| Compound | Case | Functional | Remark | Result |
|---|---|---|---|---|
| amorphous SiO2 with 4.1 OH per 100 Å² of surface | reaction [C6H5O3P]H* + HfCl4 → [C6H5O3P]HfCl3* + HCl at a full inhibitor layer of phenylphosphonic acid (bound by PhPO3H2 + OH* → PC6H6O3* + H2O; 3.4 per nm²), less one molecule per cell,, A = 1.45 nm², P = 10 Pa | transition-state theory on optB88-vdW//r²SCAN+rVV10 | not checked against measurements; from a constrained structure, not a true saddle; one patch of a glass that a learned potential made; the constraint may raise the top; the products lie above the transition state; the slab has a lower form; with estimated vibrations | activation energy for reaction out of the adsorbed state from the Arrhenius equation at 250 °C 0.38 eV; log10 of the first-order rate constant for reaction of the adsorbed species, in s⁻¹, at 250 °C 9.5; log10 of the reactive uptake coefficient at 250 °C 0.0 |
| clean copper (111) surface | reaction SiH3(NSi2H6) → SiH2(NSi2H6)* + H* at a full inhibitor layer of aniline (bound by aniline → C6H6N* + ½ H2; 5.4 per nm²), less one molecule per cell,, A = 1.48 nm², P = 10 Pa | transition-state theory on optB88-vdW//r²SCAN+rVV10 | not checked against measurements; an unconfirmed saddle; the top may be a constrained point on the way into the layer; with estimated vibrations | activation energy for reaction out of the adsorbed state from the Arrhenius equation at 250 °C 0.84 eV; log10 of the first-order rate constant for reaction of the adsorbed species, in s⁻¹, at 250 °C 1.8; log10 k_r (reverse reaction, k_r in s⁻¹) at 250 °C 9.0; log10 of the reactive uptake coefficient at 250 °C -10.4 |